Calculated properties

ωB97X-D3(BJ) gives the transition state of the gas-phase protolysis Ru(dmpd)2 + HI → Ru(dmpd)I + Hdmpd (singlet path, step 2 of 2; Hdmpd: 2,4-dimethyl-1,3-pentadiene, dmpd: 2,4-dimethylpentadienyl) a length of the Ru–C bond that is cleaved in the reaction of 2.18 Å, a Mayer bond order of the Ru–C bond broken in the reaction of 2.09, a length of the H–I bond that is cleaved in the reaction of 2.63 Å, a Mayer bond order of the H–I bond broken in the reaction of 0.12, a Ru–I distance (bond formed in the reaction) of 3.67 Å and a MBO of the Ru–I bond that forms in the reaction of 0.21. ωB97X-D3(BJ) predicts that the transition state of the gas-phase protolysis Ru(MeCp)2 + HI → Ru(MeCp)I + MeCpH (singlet path; MeCpH: 1-methylcyclopentadiene) has a length of the Ru-C bond being cleaved of 2.19 Å, a Mayer bond order for the Ru-C bond being cleaved of 2.04, a length of the H-I bond being cleaved of 2.56 Å, a Mayer bond order for the H-I bond being cleaved of 0.13, a length of the developing ruthenium–iodine bond of 3.68 Å and a Ru–I Mayer bond order (forming bond) of 0.19.